gaseous POI, name: iodooxophosphorus
functional: binary-encounter-Bethe (BEB) theory on Hartree-Fock orbitals with an ωB97M-V threshold
remark: not checked against measurements
electron-impact ionisation rate coefficient for Maxwellian electrons at kT = 2 eV: 3.4e-16 m³/s
electron-impact ionisation rate coefficient for Maxwellian electrons at kT = 3 eV: 2.6e-15 m³/s
electron-impact ionisation rate coefficient for Maxwellian electrons at kT = 5 eV: 1.6e-14 m³/s
electron-impact ionisation rate coefficient for Maxwellian electrons at kT = 10 eV: 7.3e-14 m³/s

gaseous SiCl3(OH), name: trichloro(hydroxy)silane
functional: binary-encounter-Bethe (BEB) theory on Hartree-Fock orbitals with an ωB97M-V threshold
remark: not checked against measurements
electron-impact ionisation rate coefficient for Maxwellian electrons at kT = 2 eV: 1.3e-16 m³/s
electron-impact ionisation rate coefficient for Maxwellian electrons at kT = 3 eV: 1.5e-15 m³/s
electron-impact ionisation rate coefficient for Maxwellian electrons at kT = 5 eV: 1.3e-14 m³/s
electron-impact ionisation rate coefficient for Maxwellian electrons at kT = 10 eV: 7.7e-14 m³/s

gaseous Co(OH), name: hydroxocobalt
functional: binary-encounter-Bethe (BEB) theory on Hartree-Fock orbitals with an ωB97M-V threshold
remark: not checked against measurements; its ionization threshold is unsure; Hartree-Fock's electronic state may differ from DFT's; spin-contaminated
electron-impact ionisation rate coefficient for Maxwellian electrons at kT = 2 eV: 3.5e-16 m³/s
electron-impact ionisation rate coefficient for Maxwellian electrons at kT = 3 eV: 2e-15 m³/s
electron-impact ionisation rate coefficient for Maxwellian electrons at kT = 5 eV: 9.5e-15 m³/s
electron-impact ionisation rate coefficient for Maxwellian electrons at kT = 10 eV: 4e-14 m³/s

gaseous Y(MeCp), name: (methylcyclopentadienyl)yttrium
functional: binary-encounter-Bethe (BEB) theory on Hartree-Fock orbitals with an ωB97M-V threshold
remark: not checked against measurements; Hartree-Fock's electronic state may differ from DFT's; a ground state's spin is unsure
electron-impact ionisation rate coefficient for Maxwellian electrons at kT = 2 eV: 5.8e-15 m³/s
electron-impact ionisation rate coefficient for Maxwellian electrons at kT = 3 eV: 2e-14 m³/s
electron-impact ionisation rate coefficient for Maxwellian electrons at kT = 5 eV: 6.5e-14 m³/s
electron-impact ionisation rate coefficient for Maxwellian electrons at kT = 10 eV: 2e-13 m³/s

gaseous InCl(NH2)2, name: diamidochloroindium
functional: binary-encounter-Bethe (BEB) theory on Hartree-Fock orbitals with an ωB97M-V threshold
remark: not checked against measurements
electron-impact ionisation rate coefficient for Maxwellian electrons at kT = 2 eV: 2.7e-16 m³/s
electron-impact ionisation rate coefficient for Maxwellian electrons at kT = 3 eV: 2.3e-15 m³/s
electron-impact ionisation rate coefficient for Maxwellian electrons at kT = 5 eV: 1.5e-14 m³/s
electron-impact ionisation rate coefficient for Maxwellian electrons at kT = 10 eV: 8.1e-14 m³/s

gaseous ZrCl3(SMe), name: trichloro(methanethiolato)zirconium
functional: binary-encounter-Bethe (BEB) theory on Hartree-Fock orbitals with an ωB97M-V threshold
remark: not checked against measurements; Hartree-Fock's electronic state may differ from DFT's
electron-impact ionisation rate coefficient for Maxwellian electrons at kT = 2 eV: 3.4e-16 m³/s
electron-impact ionisation rate coefficient for Maxwellian electrons at kT = 3 eV: 3.2e-15 m³/s
electron-impact ionisation rate coefficient for Maxwellian electrons at kT = 5 eV: 2.3e-14 m³/s
electron-impact ionisation rate coefficient for Maxwellian electrons at kT = 10 eV: 1.3e-13 m³/s

gaseous V(CF3)Cl3, name: trichloro(trifluoromethyl)vanadium
functional: binary-encounter-Bethe (BEB) theory on Hartree-Fock orbitals with an ωB97M-V threshold
remark: not checked against measurements; Hartree-Fock's electronic state may differ from DFT's
electron-impact ionisation rate coefficient for Maxwellian electrons at kT = 2 eV: 1.5e-16 m³/s
electron-impact ionisation rate coefficient for Maxwellian electrons at kT = 3 eV: 1.6e-15 m³/s
electron-impact ionisation rate coefficient for Maxwellian electrons at kT = 5 eV: 1.3e-14 m³/s
electron-impact ionisation rate coefficient for Maxwellian electrons at kT = 10 eV: 8.3e-14 m³/s

gaseous ReO2(OMe), name: methoxodioxorhenium
functional: binary-encounter-Bethe (BEB) theory on Hartree-Fock orbitals with an ωB97M-V threshold
remark: not checked against measurements; Hartree-Fock's electronic state may differ from DFT's
electron-impact ionisation rate coefficient for Maxwellian electrons at kT = 2 eV: 1.8e-16 m³/s
electron-impact ionisation rate coefficient for Maxwellian electrons at kT = 3 eV: 1.5e-15 m³/s
electron-impact ionisation rate coefficient for Maxwellian electrons at kT = 5 eV: 1e-14 m³/s
electron-impact ionisation rate coefficient for Maxwellian electrons at kT = 10 eV: 6.1e-14 m³/s